DFT results

MS-B86bl predicts that AgAl3 (Pmmn) has a density of states within about 0.2 eV of the Fermi level of 0.291 states/eV per atom. DFT-HSE06 predicts that titanium orthosilicate (F-43m, no. 216) has a lowest optical phonon at the zone centre (negative if imaginary) of 32.63 cm⁻¹.